rock-salt plutonium monobismuthide / r2SCAN+rVV10 / imaginary dielectric function ε_2 (interband only) at 0.5 eV 23 / imaginary dielectric function ε_2 (interband only) at 0.75 eV 18 / imaginary dielectric function ε_2 (interband only) at 1 eV 14 / imaginary dielectric function ε_2 (interband only) at 1.25 eV 15 / imaginary dielectric function ε_2 (interband only) at 1.5 eV 14 / imaginary dielectric function ε_2 (interband only) at 2 eV 13
AlB (R3m) / r²SCAN / imaginary dielectric function ε_2 (interband only) at 3 eV 9.1 / imaginary dielectric function ε_2 (interband only) at 5 eV 3.2
BaMg6Al2 (P4/mmm) / r²SCAN / imaginary dielectric function ε_2 (interband only) at 0.5 eV 46 / imaginary dielectric function ε_2 (interband only) at 0.75 eV 37 / imaginary dielectric function ε_2 (interband only) at 1 eV 31 / imaginary dielectric function ε_2 (interband only) at 1.25 eV 54 / imaginary dielectric function ε_2 (interband only) at 1.5 eV 36 / imaginary dielectric function ε_2 (interband only) at 2 eV 21
Ba2InAl (Amm2) / r²SCAN / imaginary dielectric function ε_2 (interband only) at 3 eV 9.7 / imaginary dielectric function ε_2 (interband only) at 5 eV 4.2
BaPtAg (P-6m2) / r²SCAN / imaginary dielectric function ε_2 (interband only) at 0.5 eV 4.0 / imaginary dielectric function ε_2 (interband only) at 0.75 eV 3.9 / imaginary dielectric function ε_2 (interband only) at 1 eV 4.6 / imaginary dielectric function ε_2 (interband only) at 1.25 eV 9.9 / imaginary dielectric function ε_2 (interband only) at 1.5 eV 14 / imaginary dielectric function ε_2 (interband only) at 2 eV 9.9
V5CrRu2 (I4/mmm) / r²SCAN / imaginary dielectric function ε_2 (interband only) at 3 eV 33 / imaginary dielectric function ε_2 (interband only) at 5 eV 11
Ca2CuGe6 (Amm2) / r²SCAN / imaginary dielectric function ε_2 (interband only) at 0.5 eV 68 / imaginary dielectric function ε_2 (interband only) at 0.75 eV 39 / imaginary dielectric function ε_2 (interband only) at 1 eV 26 / imaginary dielectric function ε_2 (interband only) at 1.25 eV 27 / imaginary dielectric function ε_2 (interband only) at 1.5 eV 22 / imaginary dielectric function ε_2 (interband only) at 2 eV 14
CaAg2Ga4 (C2/m) / r²SCAN / imaginary dielectric function ε_2 (interband only) at 3 eV 14 / imaginary dielectric function ε_2 (interband only) at 5 eV 4.1
Sc4SiTeSe2 (P2/m) / r²SCAN / imaginary dielectric function ε_2 (interband only) at 0.5 eV 10 / imaginary dielectric function ε_2 (interband only) at 0.75 eV 4.4 / imaginary dielectric function ε_2 (interband only) at 1 eV 6.9 / imaginary dielectric function ε_2 (interband only) at 1.25 eV 11 / imaginary dielectric function ε_2 (interband only) at 1.5 eV 10 / imaginary dielectric function ε_2 (interband only) at 2 eV 11
CaNiPdP2 (I-4m2) / r²SCAN / imaginary dielectric function ε_2 (interband only) at 3 eV 12 / imaginary dielectric function ε_2 (interband only) at 5 eV 6.5
ScMgNi (I4mm) / r²SCAN / imaginary dielectric function ε_2 (interband only) at 3 eV 11 / imaginary dielectric function ε_2 (interband only) at 5 eV 6.3
Mn3GeC (I4/mcm) / r²SCAN / imaginary dielectric function ε_2 (interband only) at 3 eV 14 / imaginary dielectric function ε_2 (interband only) at 5 eV 11
Pd4Au4In (I4/mmm) / r²SCAN / imaginary dielectric function ε_2 (interband only) at 0.5 eV 13 / imaginary dielectric function ε_2 (interband only) at 0.75 eV 13 / imaginary dielectric function ε_2 (interband only) at 1 eV 21 / imaginary dielectric function ε_2 (interband only) at 1.25 eV 19 / imaginary dielectric function ε_2 (interband only) at 1.5 eV 16 / imaginary dielectric function ε_2 (interband only) at 2 eV 12
LaZn2Al6 (P4/mmm) / r²SCAN / imaginary dielectric function ε_2 (interband only) at 3 eV 14 / imaginary dielectric function ε_2 (interband only) at 5 eV 3.6
InGa3 (P63/mmc) / r²SCAN / imaginary dielectric function ε_2 (interband only) at 3 eV 3.4 / imaginary dielectric function ε_2 (interband only) at 5 eV 0.87
LaScMg2Ag4 (R-3m) / r²SCAN / imaginary dielectric function ε_2 (interband only) at 0.5 eV 65 / imaginary dielectric function ε_2 (interband only) at 0.75 eV 28 / imaginary dielectric function ε_2 (interband only) at 1 eV 18 / imaginary dielectric function ε_2 (interband only) at 1.25 eV 19 / imaginary dielectric function ε_2 (interband only) at 1.5 eV 14 / imaginary dielectric function ε_2 (interband only) at 2 eV 13